Calculated properties

[PET-OMat-S (machine-learned potential)] orthorhombic ordered Mg₁.₅Zn₀.₅Ag (Cmmm): G_VRH = 25.13 GPa, Young's modulus E in the Hill approximation = 65.69 GPa, νH = 0.307, speed of sound (longitudinal, polycrystalline) = 4.103 km s⁻¹, transverse acoustic velocity vT in polycrystalline form = 2.166 km s⁻¹, elastic Debye temperature θD = 273.6 K
[SevenNet-0 (machine-learned potential)] tetragonal SbPO₅ (P4/nmm): G_VRH = 80.67 GPa, Young's modulus E in the Hill approximation = 204.1 GPa, elastic tensor component C11 = 316.2 GPa, elastic tensor component C12 = 74.42 GPa, elastic tensor component C13 = 52.39 GPa, elastic tensor component C33 = 312.8 GPa